Calculated properties

r²SCAN run on SrAg2RhF8 (P2/m, monoclinic) finished: mean Bader charge (Ag) = 0.97 e, mean Bader charge (Sr) = 1.74 e, mean Bader charge (Rh) = 1.80 e, mean Bader charge (F) = -0.69 e
r2SCAN shifted to the HSE06 gap run on Tl3Y2CrS6 (C2/m, monoclinic) finished: refractive index at 589 nm (at 7° from a) = 3.02, refractive index at 589 nm (along b) = 3.08, refractive index at 589 nm (nearly perpendicular to the ab plane) = 3.21